The reaction N-H* + SiHMe3 → N-SiMe3* + H2 (first ligand exchange) on β-Si3N4(0001) with 6.0 NH2 and 6.0 NH per nm² (1.50 nm² cell) was studied in HSE06-D3(BJ)//r²SCAN+rVV10, where its lowest unoccupied level of the slab (after the step, with any gaseous product gone, relative to vacuum) equals -0.81 eV.